First-principles data

| Compound | System | Method | Remark | Increase in resistance-area product over the clean boundary [fΩ m²] | Areal resistance [fΩ m²] | Electron reflection coefficient R (mean) [%] | Conductance per area from the Landauer formula [×10¹⁵ S/m²] |
|---|---|---|---|---|---|---|---|
| N-decorated Σ3 (112)[1-10] coherent twin boundary of bcc W | interstitial solute, N/A = 2.71 nm⁻² | PBEsol + Landauer transport | the same calculation in r2SCAN missed its lab check on pure metals' clean boundaries; may not be converged | 0.131 | 1.10 | 50.2 | 0.4582 |
| Ru impurity in a Σ5(001) twist boundary of FCC Ir | on Ir sites, solute coverage 1.35 atoms/nm² | PBEsol + Landauer transport | the same calculation in r2SCAN missed its lab check on pure metals' clean boundaries; may not be converged | 0.014 | 0.615 | 55.7 | 0.9049 |